Relaxed structures from a DFT study of the bcc V(110) / fcc Ir(111) junction

They can include metastable forms and reference structures, such as a clean host or a free molecule. Learned potentials proposed many of the starting structures, and made any amorphous part.

The stack (Ir70V75), relaxed in r2SCAN under constraints:
145
Lattice="7.2494 0 0 0 12.6868 0 0 0 33" pbc="T T F"
V 3.625 0 6.5
V 6.041 0.846 6.5
V 1.208 1.692 6.5
V 3.625 2.537 6.5
V 6.041 3.383 6.5
V 1.208 4.229 6.5
V 3.625 5.075 6.5
V 6.041 5.92 6.5
V 1.208 6.766 6.5
V 3.625 7.612 6.5
V 6.041 8.458 6.5
V 1.208 9.304 6.5
V 3.625 10.149 6.5
V 6.041 10.995 6.5
V 1.208 11.841 6.5
V 0 0 8.65
V 2.416 0.846 8.65
V 4.833 1.692 8.65
V 0 2.537 8.65
V 2.416 3.383 8.65
V 4.833 4.229 8.65
V 0 5.075 8.65
V 2.416 5.92 8.65
V 4.833 6.766 8.65
V 0 7.612 8.65
V 2.416 8.458 8.65
V 4.833 9.304 8.65
V 0 10.149 8.65
V 2.416 10.995 8.65
V 4.833 11.841 8.65
V 6.021 0.842 10.762
V 1.197 1.693 10.764
V 3.625 2.544 10.769
V 6.052 3.393 10.776
V 1.23 4.24 10.784
V 3.654 5.086 10.79
V 6.074 5.931 10.795
V 1.239 6.772 10.793
V 3.646 7.61 10.786
V 6.049 8.448 10.779
V 1.202 9.289 10.776
V 3.607 10.129 10.776
V 6.016 10.975 10.774
V 1.18 11.826 10.768
V 3.598 12.677 10.764
V 7.171 0.006 12.895
V 2.358 0.855 12.891
V 4.8 1.702 12.893
V 7.246 2.547 12.902
V 2.446 3.391 12.916
V 4.894 4.232 12.931
V 0.089 5.072 12.943
V 0.084 7.604 12.947
V 2.451 8.444 12.941
V 4.809 9.287 12.931
V 7.184 10.136 12.92
V 2.333 10.989 12.911
V 4.745 11.841 12.903
V 2.523 5.916 12.951
V 4.94 6.763 12.953
V 3.523 0.05 15.014
V 5.956 0.874 15.014
V 1.145 1.696 15.02
V 3.592 2.52 15.032
V 6.054 3.349 15.049
V 1.164 9.356 15.048
V 3.507 10.208 15.036
V 5.912 11.061 15.026
V 1.092 11.907 15.019
V 1.278 4.181 15.068
V 3.757 5.021 15.083
V 6.233 5.878 15.091
V 1.43 6.751 15.094
V 3.818 7.614 15.092
V 6.129 8.484 15.074
Ir 2.301 0.891 17.139
Ir 4.862 1.805 17.146
Ir 4.403 11.751 17.15
Ir 6.984 12.662 17.139
Ir 0.175 2.717 17.159
Ir 2.743 3.626 17.173
Ir 5.314 4.535 17.185
Ir 0.636 5.442 17.196
Ir 3.215 6.336 17.212
Ir 5.815 7.231 17.228
Ir 1.192 8.149 17.234
Ir 3.826 9.065 17.228
Ir 6.45 9.968 17.201
Ir 1.81 10.855 17.172
Ir 5.373 0.254 19.428
Ir 0.704 1.157 19.421
Ir 3.284 2.06 19.42
Ir 5.865 2.965 19.422
Ir 1.198 3.871 19.429
Ir 3.785 4.774 19.442
Ir 2.273 9.299 19.45
Ir 4.871 10.215 19.446
Ir 0.209 11.129 19.443
Ir 2.792 12.038 19.437
Ir 6.378 5.677 19.456
Ir 1.723 6.58 19.465
Ir 4.318 7.482 19.465
Ir 6.919 8.387 19.457
Ir 3.811 0.561 21.641
Ir 6.396 1.466 21.641
Ir 1.732 2.369 21.643
Ir 4.317 3.272 21.647
Ir 0.703 9.625 21.649
Ir 3.298 10.532 21.647
Ir 5.889 11.439 21.645
Ir 1.227 12.344 21.642
Ir 6.904 4.176 21.652
Ir 2.243 5.081 21.656
Ir 4.832 5.988 21.66
Ir 0.173 6.898 21.66
Ir 2.764 7.808 21.658
Ir 5.358 8.717 21.654
Ir 2.246 0.862 23.828
Ir 4.835 1.768 23.828
Ir 0.175 2.674 23.828
Ir 2.764 3.58 23.828
Ir 5.353 4.487 23.828
Ir 0.692 5.393 23.828
Ir 3.281 6.299 23.828
Ir 5.87 7.205 23.828
Ir 1.21 8.111 23.828
Ir 3.799 9.018 23.828
Ir 6.388 9.924 23.828
Ir 1.728 10.83 23.828
Ir 4.317 11.736 23.828
Ir 6.906 12.642 23.828
Ir 5.349 0.26 26.033
Ir 0.689 1.166 26.033
Ir 3.278 2.072 26.033
Ir 5.867 2.979 26.033
Ir 1.207 3.885 26.033
Ir 3.796 4.791 26.033
Ir 6.385 5.697 26.033
Ir 1.724 6.603 26.033
Ir 4.314 7.51 26.033
Ir 6.903 8.416 26.033
Ir 2.242 9.322 26.033
Ir 4.831 10.228 26.033
Ir 0.171 11.134 26.033
Ir 2.76 12.041 26.033

The stack (Ir70V75), relaxed in r2SCAN under constraints:
145
Lattice="7.2494 0 0 0 12.6868 0 0 0 33" pbc="T T F"
V 3.625 0 6.5
V 6.041 0.846 6.5
V 1.208 1.692 6.5
V 3.625 2.537 6.5
V 6.041 3.383 6.5
V 1.208 4.229 6.5
V 3.625 5.075 6.5
V 6.041 5.92 6.5
V 1.208 6.766 6.5
V 3.625 7.612 6.5
V 6.041 8.458 6.5
V 1.208 9.304 6.5
V 3.625 10.149 6.5
V 6.041 10.995 6.5
V 1.208 11.841 6.5
V 0 0 8.65
V 2.416 0.846 8.65
V 4.833 1.692 8.65
V 0 2.537 8.65
V 2.416 3.383 8.65
V 4.833 4.229 8.65
V 0 5.075 8.65
V 2.416 5.92 8.65
V 4.833 6.766 8.65
V 0 7.612 8.65
V 2.416 8.458 8.65
V 4.833 9.304 8.65
V 0 10.149 8.65
V 2.416 10.995 8.65
V 4.833 11.841 8.65
V 3.646 0.005 10.762
V 6.068 0.857 10.764
V 1.237 1.708 10.767
V 3.65 2.559 10.774
V 6.059 3.405 10.776
V 1.215 4.246 10.776
V 3.617 5.086 10.778
V 6.02 5.925 10.785
V 1.178 6.763 10.792
V 3.592 7.604 10.794
V 6.012 8.449 10.79
V 1.187 9.295 10.784
V 3.613 10.142 10.776
V 6.041 10.991 10.769
V 1.22 11.841 10.764
V 2.496 0.844 12.895
V 4.922 1.695 12.903
V 0.085 2.547 12.911
V 2.482 3.4 12.919
V 4.857 4.249 12.93
V 7.215 5.093 12.94
V 2.333 5.933 12.945
V 7.143 7.62 12.95
V 2.327 8.464 12.942
V 4.77 9.305 12.93
V 7.219 10.146 12.916
V 2.419 10.99 12.902
V 4.865 11.835 12.893
V 0.059 12.682 12.891
V 4.726 6.774 12.951
V 6.142 0.802 15.015
V 1.325 1.631 15.02
V 3.754 2.477 15.027
V 6.159 3.33 15.037
V 1.254 4.182 15.049
V 6.071 11.018 15.033
V 1.27 11.842 15.021
V 3.708 12.664 15.015
V 3.538 5.053 15.075
V 5.849 5.923 15.092
V 0.986 6.787 15.095
V 3.432 7.659 15.091
V 5.907 8.517 15.083
V 1.137 9.356 15.069
V 3.61 10.189 15.05
Ir 2.681 0.878 17.14
Ir 4.803 11.734 17.147
Ir 0.114 12.649 17.14
Ir 5.261 1.789 17.151
Ir 0.605 2.684 17.172
Ir 3.214 3.571 17.202
Ir 5.838 4.474 17.229
Ir 1.223 5.39 17.235
Ir 3.849 6.308 17.229
Ir 6.449 7.203 17.213
Ir 1.779 8.097 17.196
Ir 4.351 9.004 17.186
Ir 6.921 9.913 17.173
Ir 2.24 10.822 17.16
Ir 4.291 0.599 19.429
Ir 6.872 1.502 19.438
Ir 2.205 2.411 19.444
Ir 4.793 3.325 19.447
Ir 5.879 8.766 19.442
Ir 1.217 9.669 19.43
Ir 3.799 10.575 19.423
Ir 6.38 11.48 19.421
Ir 1.711 12.383 19.423
Ir 0.141 4.241 19.451
Ir 2.745 5.152 19.458
Ir 5.346 6.058 19.466
Ir 0.692 6.96 19.466
Ir 3.286 7.863 19.456
Ir 5.853 0.293 21.642
Ir 1.188 1.197 21.643
Ir 3.775 2.101 21.646
Ir 6.366 3.008 21.648
Ir 5.347 10.268 21.648
Ir 0.683 11.171 21.644
Ir 3.268 12.075 21.642
Ir 1.711 3.916 21.65
Ir 4.306 4.824 21.655
Ir 6.9 5.732 21.659
Ir 2.242 6.642 21.661
Ir 4.832 7.552 21.661
Ir 0.172 8.46 21.657
Ir 2.76 9.364 21.652
Ir 2.758 0.898 23.829
Ir 5.347 1.805 23.829
Ir 0.686 2.711 23.829
Ir 3.276 3.617 23.829
Ir 5.865 4.523 23.829
Ir 1.204 5.429 23.829
Ir 3.793 6.336 23.829
Ir 6.382 7.242 23.829
Ir 1.722 8.148 23.829
Ir 4.311 9.054 23.829
Ir 6.9 9.96 23.829
Ir 2.24 10.867 23.829
Ir 4.829 11.773 23.829
Ir 0.169 12.679 23.829
Ir 4.315 0.594 26.034
Ir 6.904 1.5 26.034
Ir 2.243 2.407 26.034
Ir 4.832 3.313 26.034
Ir 0.172 4.219 26.034
Ir 2.761 5.125 26.034
Ir 5.35 6.031 26.034
Ir 0.69 6.938 26.034
Ir 3.279 7.844 26.034
Ir 5.868 8.75 26.034
Ir 1.208 9.656 26.034
Ir 3.797 10.562 26.034
Ir 6.386 11.469 26.034
Ir 1.726 12.375 26.034

The stack (Ir70V74), relaxed in r2SCAN under constraints:
144
Lattice="7.2494 0 0 0 12.6868 0 0 0 33" pbc="T T F"
V 3.625 0 6.5
V 6.041 0.846 6.5
V 1.208 1.692 6.5
V 3.625 2.537 6.5
V 6.041 3.383 6.5
V 1.208 4.229 6.5
V 3.625 5.075 6.5
V 6.041 5.92 6.5
V 1.208 6.766 6.5
V 3.625 7.612 6.5
V 6.041 8.458 6.5
V 1.208 9.304 6.5
V 3.625 10.149 6.5
V 6.041 10.995 6.5
V 1.208 11.841 6.5
V 0 0 8.65
V 2.416 0.846 8.65
V 4.833 1.692 8.65
V 0 2.537 8.65
V 2.416 3.383 8.65
V 4.833 4.229 8.65
V 0 5.075 8.65
V 2.416 5.92 8.65
V 4.833 6.766 8.65
V 0 7.612 8.65
V 2.416 8.458 8.65
V 4.833 9.304 8.65
V 0 10.149 8.65
V 2.416 10.995 8.65
V 4.833 11.841 8.65
V 1.177 9.287 10.743
V 3.567 10.13 10.745
V 6.025 0.846 10.786
V 1.21 1.7 10.788
V 3.645 2.55 10.786
V 6.079 3.399 10.783
V 1.264 4.25 10.776
V 3.691 5.095 10.772
V 6.101 5.939 10.769
V 1.252 6.783 10.762
V 3.646 7.619 10.76
V 6.036 8.452 10.752
V 5.972 10.97 10.752
V 1.156 11.818 10.766
V 3.594 12.676 10.777
V 7.136 0.031 12.938
V 0.07 2.533 12.942
V 2.537 3.378 12.927
V 4.982 4.225 12.916
V 0.135 5.055 12.903
V 2.502 5.889 12.914
V 4.871 9.367 12.933
V 7.185 10.22 12.869
V 2.268 11.05 12.868
V 4.674 11.877 12.905
V 2.363 0.862 12.955
V 4.843 1.695 12.954
V 4.871 6.749 12.961
V 0.037 7.625 12.971
V 2.479 8.504 12.961
V 0.208 9.025 15.043
V 2.896 9.952 15.038
V 5.527 10.877 15.05
V 5.956 0.869 15.07
V 1.247 1.749 15.072
V 3.783 2.631 15.068
V 6.319 3.518 15.064
V 1.611 4.412 15.06
V 4.161 5.32 15.062
V 6.75 6.247 15.055
V 2.128 7.183 15.056
V 4.779 8.103 15.073
V 0.862 11.796 15.053
V 3.418 12.68 15.063
Ir 0.203 0.524 17.136
Ir 2.78 1.428 17.137
Ir 5.357 2.333 17.133
Ir 0.687 3.237 17.125
Ir 3.27 4.141 17.117
Ir 5.861 5.048 17.107
Ir 1.207 5.958 17.098
Ir 3.808 6.868 17.099
Ir 6.415 7.782 17.096
Ir 1.764 8.693 17.099
Ir 4.36 9.602 17.115
Ir 6.954 10.505 17.118
Ir 2.29 11.407 17.123
Ir 4.873 12.309 17.133
Ir 5.888 0.825 19.393
Ir 1.223 1.732 19.393
Ir 3.809 2.638 19.392
Ir 6.396 3.545 19.388
Ir 1.736 4.451 19.383
Ir 4.327 5.356 19.379
Ir 6.92 6.262 19.375
Ir 2.262 7.168 19.374
Ir 4.857 8.073 19.376
Ir 0.201 8.978 19.378
Ir 2.791 9.884 19.381
Ir 5.381 10.791 19.386
Ir 0.719 11.698 19.391
Ir 3.303 12.605 19.392
Ir 1.747 0.223 21.596
Ir 4.333 1.13 21.596
Ir 6.921 2.037 21.596
Ir 2.259 2.943 21.595
Ir 4.848 3.85 21.593
Ir 0.187 4.756 21.591
Ir 2.777 5.662 21.588
Ir 5.367 6.567 21.586
Ir 0.708 7.472 21.586
Ir 3.3 8.378 21.587
Ir 5.891 9.284 21.588
Ir 1.232 10.19 21.59
Ir 3.821 11.097 21.592
Ir 6.409 12.004 21.595
Ir 0.185 0.529 23.768
Ir 2.774 1.435 23.768
Ir 5.363 2.341 23.768
Ir 0.703 3.247 23.768
Ir 3.292 4.154 23.768
Ir 5.881 5.06 23.768
Ir 1.221 5.966 23.768
Ir 3.81 6.872 23.768
Ir 6.399 7.778 23.768
Ir 1.738 8.685 23.768
Ir 4.327 9.591 23.768
Ir 6.917 10.497 23.768
Ir 2.256 11.403 23.768
Ir 4.845 12.309 23.768
Ir 5.877 0.833 25.973
Ir 1.217 1.739 25.973
Ir 3.806 2.645 25.973
Ir 6.395 3.552 25.973
Ir 1.735 4.458 25.973
Ir 4.324 5.364 25.973
Ir 6.913 6.27 25.973
Ir 2.253 7.176 25.973
Ir 4.842 8.083 25.973
Ir 0.181 8.989 25.973
Ir 2.77 9.895 25.973
Ir 5.36 10.801 25.973
Ir 0.699 11.707 25.973
Ir 3.288 12.614 25.973

The stack (Ir70V75, net moment 0.2 μB), relaxed in r2SCAN under constraints:
145
Lattice="7.2494 0 0 0 12.6868 0 0 0 33" pbc="T T F"
V 3.625 0 6.5
V 6.041 0.846 6.5
V 1.208 1.692 6.5
V 3.625 2.537 6.5
V 6.041 3.383 6.5
V 1.208 4.229 6.5
V 3.625 5.075 6.5
V 6.041 5.92 6.5
V 1.208 6.766 6.5
V 3.625 7.612 6.5
V 6.041 8.458 6.5
V 1.208 9.304 6.5
V 3.625 10.149 6.5
V 6.041 10.995 6.5
V 1.208 11.841 6.5
V 0 0 8.65
V 2.416 0.846 8.65
V 4.833 1.692 8.65
V 0 2.537 8.65
V 2.416 3.383 8.65
V 4.833 4.229 8.65
V 0 5.075 8.65
V 2.416 5.92 8.65
V 4.833 6.766 8.65
V 0 7.612 8.65
V 2.416 8.458 8.65
V 4.833 9.304 8.65
V 0 10.149 8.65
V 2.416 10.995 8.65
V 4.833 11.841 8.65
V 6.02 0.848 10.767
V 1.197 1.693 10.774
V 3.625 2.538 10.775
V 6.05 3.397 10.787
V 1.23 4.231 10.794
V 3.653 5.088 10.796
V 6.074 5.929 10.804
V 1.242 6.767 10.796
V 3.648 7.615 10.795
V 6.051 8.443 10.788
V 1.204 9.293 10.779
V 3.609 10.131 10.786
V 6.018 10.973 10.777
V 1.181 11.834 10.777
V 3.599 12.672 10.775
V 7.172 0.007 12.897
V 2.361 0.853 12.894
V 4.801 1.701 12.894
V 7.246 2.546 12.905
V 2.447 3.388 12.918
V 4.892 4.231 12.933
V 0.088 5.069 12.945
V 2.522 5.913 12.949
V 0.086 7.601 12.946
V 2.453 8.444 12.939
V 4.812 9.287 12.933
V 7.187 10.137 12.918
V 2.336 10.991 12.913
V 4.748 11.841 12.904
V 4.939 6.761 12.953
V 3.525 0.049 15.018
V 5.958 0.873 15.017
V 1.145 1.696 15.024
V 3.592 2.519 15.035
V 1.168 9.355 15.05
V 3.511 10.207 15.04
V 5.915 11.06 15.029
V 1.094 11.907 15.022
V 6.054 3.348 15.053
V 1.278 4.18 15.071
V 3.757 5.019 15.085
V 6.233 5.877 15.094
V 1.432 6.749 15.096
V 3.82 7.614 15.094
V 6.133 8.483 15.077
Ir 2.302 0.89 17.141
Ir 4.862 1.805 17.148
Ir 6.984 12.661 17.141
Ir 0.175 2.717 17.161
Ir 2.743 3.626 17.174
Ir 5.313 4.535 17.186
Ir 0.635 5.442 17.197
Ir 3.215 6.336 17.213
Ir 5.814 7.231 17.23
Ir 1.191 8.148 17.235
Ir 3.825 9.064 17.231
Ir 6.449 9.967 17.203
Ir 1.811 10.855 17.173
Ir 4.404 11.75 17.152
Ir 5.373 0.253 19.429
Ir 0.704 1.156 19.423
Ir 3.284 2.06 19.421
Ir 5.864 2.965 19.423
Ir 1.197 3.871 19.43
Ir 3.784 4.774 19.442
Ir 4.871 10.215 19.447
Ir 0.209 11.129 19.445
Ir 2.792 12.037 19.438
Ir 6.377 5.677 19.457
Ir 1.722 6.579 19.466
Ir 4.318 7.481 19.467
Ir 6.918 8.387 19.458
Ir 2.273 9.298 19.451
Ir 3.811 0.561 21.642
Ir 6.396 1.465 21.642
Ir 1.732 2.369 21.644
Ir 4.317 3.272 21.648
Ir 3.297 10.532 21.647
Ir 5.889 11.439 21.645
Ir 1.226 12.343 21.643
Ir 6.904 4.175 21.652
Ir 2.243 5.08 21.657
Ir 4.832 5.988 21.66
Ir 0.173 6.898 21.661
Ir 2.764 7.808 21.659
Ir 5.358 8.716 21.655
Ir 0.703 9.624 21.65
Ir 2.246 0.862 23.828
Ir 4.835 1.768 23.828
Ir 0.175 2.674 23.828
Ir 2.764 3.58 23.828
Ir 5.353 4.487 23.828
Ir 0.692 5.393 23.828
Ir 3.281 6.299 23.828
Ir 5.87 7.205 23.828
Ir 1.21 8.111 23.828
Ir 3.799 9.018 23.828
Ir 6.388 9.924 23.828
Ir 1.728 10.83 23.828
Ir 4.317 11.736 23.828
Ir 6.906 12.642 23.828
Ir 5.349 0.26 26.033
Ir 0.689 1.166 26.033
Ir 3.278 2.072 26.033
Ir 5.867 2.979 26.033
Ir 1.207 3.885 26.033
Ir 3.796 4.791 26.033
Ir 6.385 5.697 26.033
Ir 1.724 6.603 26.033
Ir 4.314 7.51 26.033
Ir 6.903 8.416 26.033
Ir 2.242 9.322 26.033
Ir 4.831 10.228 26.033
Ir 0.171 11.134 26.033
Ir 2.76 12.041 26.033

One of the parted halves (V75), relaxed in r2SCAN with the first 30 atoms held:
75
Lattice="7.2494 0 0 0 12.6868 0 0 0 33" pbc="T T F"
V 3.625 0 6.5
V 6.041 0.846 6.5
V 1.208 1.692 6.5
V 3.625 2.537 6.5
V 6.041 3.383 6.5
V 1.208 4.229 6.5
V 3.625 5.075 6.5
V 6.041 5.92 6.5
V 1.208 6.766 6.5
V 3.625 7.612 6.5
V 6.041 8.458 6.5
V 1.208 9.304 6.5
V 3.625 10.149 6.5
V 6.041 10.995 6.5
V 1.208 11.841 6.5
V 0 0 8.65
V 2.416 0.846 8.65
V 4.833 1.692 8.65
V 0 2.537 8.65
V 2.416 3.383 8.65
V 4.833 4.229 8.65
V 0 5.075 8.65
V 2.416 5.92 8.65
V 4.833 6.766 8.65
V 0 7.612 8.65
V 2.416 8.458 8.65
V 4.833 9.304 8.65
V 0 10.149 8.65
V 2.416 10.995 8.65
V 4.833 11.841 8.65
V 3.625 0 10.767
V 6.041 0.846 10.768
V 1.208 1.691 10.768
V 3.625 2.537 10.768
V 6.041 3.383 10.769
V 1.209 4.229 10.769
V 3.625 5.074 10.768
V 6.041 5.921 10.768
V 1.208 6.767 10.768
V 3.624 7.612 10.767
V 6.041 8.458 10.768
V 1.209 9.304 10.768
V 3.624 10.149 10.768
V 6.041 10.996 10.768
V 1.208 11.841 10.768
V 0 0.001 12.909
V 2.416 0.844 12.91
V 4.833 1.691 12.912
V 0 2.538 12.91
V 2.416 3.382 12.911
V 4.833 4.228 12.912
V 0 5.076 12.91
V 2.416 5.92 12.911
V 4.834 6.767 12.911
V 0 7.613 12.909
V 2.416 8.458 12.91
V 4.833 9.305 12.911
V 0 10.151 12.909
V 2.415 10.994 12.911
V 4.833 11.841 12.912
V 3.623 -0.001 14.938
V 6.045 0.849 14.94
V 1.205 1.69 14.94
V 3.623 2.537 14.939
V 6.043 3.385 14.94
V 1.207 4.23 14.94
V 3.625 5.074 14.938
V 6.045 5.923 14.939
V 1.207 6.766 14.94
V 3.625 7.614 14.937
V 6.044 8.462 14.94
V 1.206 9.302 14.94
V 3.625 10.15 14.939
V 6.045 10.998 14.941
V 1.206 11.84 14.94

One of the parted halves (V75, net moment 0.5 μB), relaxed in r2SCAN with the first 30 atoms held:
75
Lattice="7.2494 0 0 0 12.6868 0 0 0 33" pbc="T T F"
V 3.625 0 6.5
V 6.041 0.846 6.5
V 1.208 1.692 6.5
V 3.625 2.537 6.5
V 6.041 3.383 6.5
V 1.208 4.229 6.5
V 3.625 5.075 6.5
V 6.041 5.92 6.5
V 1.208 6.766 6.5
V 3.625 7.612 6.5
V 6.041 8.458 6.5
V 1.208 9.304 6.5
V 3.625 10.149 6.5
V 6.041 10.995 6.5
V 1.208 11.841 6.5
V 0 0 8.65
V 2.416 0.846 8.65
V 4.833 1.692 8.65
V 0 2.537 8.65
V 2.416 3.383 8.65
V 4.833 4.229 8.65
V 0 5.075 8.65
V 2.416 5.92 8.65
V 4.833 6.766 8.65
V 0 7.612 8.65
V 2.416 8.458 8.65
V 4.833 9.304 8.65
V 0 10.149 8.65
V 2.416 10.995 8.65
V 4.833 11.841 8.65
V 6.042 0.849 10.775
V 1.211 1.69 10.778
V 3.63 2.528 10.774
V 6.044 3.391 10.778
V 1.211 4.217 10.778
V 3.625 5.079 10.774
V 6.043 5.92 10.778
V 1.212 6.758 10.775
V 3.627 7.621 10.778
V 6.043 8.447 10.78
V 1.209 9.308 10.775
V 3.628 10.149 10.778
V 6.046 10.986 10.776
V 1.211 11.849 10.779
V 3.627 12.675 10.778
V 2.426 0.843 12.917
V 4.84 1.688 12.898
V 0.002 2.53 12.916
V 2.43 3.382 12.906
V 4.832 4.225 12.905
V 0.008 5.073 12.916
V 2.422 5.918 12.899
V 4.835 6.76 12.918
V 0.013 7.611 12.907
V 2.414 8.453 12.905
V 4.841 9.302 12.919
V 0.006 10.146 12.9
V 2.418 10.988 12.916
V 4.847 11.839 12.908
V -0.001 12.681 12.905
V 3.655 0.013 15.02
V 6.037 0.83 14.988
V 1.214 1.684 15.004
V 3.648 2.55 14.995
V 6.029 3.358 15.018
V 1.235 4.242 15.021
V 3.618 5.059 14.991
V 6.048 5.915 15.001
V 1.231 6.777 14.996
V 3.608 7.59 15.022
V 6.072 8.466 15.024
V 1.202 9.289 14.993
V 3.629 10.141 15.001
V 6.066 11.005 15.001
V 1.195 11.819 15.023

One of the parted halves (Ir70), relaxed in r2SCAN with the first 28 atoms held:
70
Lattice="7.2494 0 0 0 12.6868 0 0 0 33" pbc="T T F"
Ir 2.246 0.862 23.828
Ir 4.835 1.768 23.828
Ir 0.175 2.674 23.828
Ir 2.764 3.58 23.828
Ir 5.353 4.487 23.828
Ir 0.692 5.393 23.828
Ir 3.281 6.299 23.828
Ir 5.87 7.205 23.828
Ir 1.21 8.111 23.828
Ir 3.799 9.018 23.828
Ir 6.388 9.924 23.828
Ir 1.728 10.83 23.828
Ir 4.317 11.736 23.828
Ir 6.906 12.642 23.828
Ir 5.349 0.26 26.033
Ir 0.689 1.166 26.033
Ir 3.278 2.072 26.033
Ir 5.867 2.979 26.033
Ir 1.207 3.885 26.033
Ir 3.796 4.791 26.033
Ir 6.385 5.697 26.033
Ir 1.724 6.603 26.033
Ir 4.314 7.51 26.033
Ir 6.903 8.416 26.033
Ir 2.242 9.322 26.033
Ir 4.831 10.228 26.033
Ir 0.171 11.134 26.033
Ir 2.76 12.041 26.033
Ir 2.26 0.854 17.28
Ir 4.849 1.76 17.28
Ir 0.19 2.665 17.28
Ir 2.779 3.573 17.279
Ir 5.369 4.479 17.28
Ir 0.708 5.384 17.279
Ir 3.297 6.29 17.279
Ir 5.886 7.198 17.279
Ir 1.225 8.104 17.279
Ir 3.813 9.011 17.278
Ir 6.403 9.915 17.278
Ir 1.742 10.822 17.279
Ir 4.331 11.73 17.279
Ir 6.92 12.636 17.28
Ir 5.364 0.249 19.431
Ir 0.704 1.156 19.432
Ir 3.293 2.062 19.431
Ir 5.883 2.968 19.431
Ir 1.222 3.874 19.431
Ir 3.811 4.78 19.431
Ir 6.401 5.687 19.43
Ir 1.74 6.593 19.431
Ir 4.329 7.5 19.43
Ir 6.918 8.406 19.43
Ir 2.258 9.312 19.43
Ir 4.846 10.218 19.43
Ir 0.186 11.124 19.43
Ir 2.775 12.03 19.431
Ir 3.805 0.556 21.635
Ir 6.394 1.462 21.635
Ir 1.734 2.368 21.635
Ir 4.323 3.274 21.635
Ir 6.912 4.181 21.635
Ir 2.252 5.087 21.635
Ir 4.841 5.993 21.635
Ir 0.181 6.899 21.635
Ir 2.77 7.805 21.634
Ir 5.359 8.711 21.635
Ir 0.698 9.618 21.635
Ir 3.287 10.524 21.635
Ir 5.876 11.43 21.635
Ir 1.215 12.336 21.635
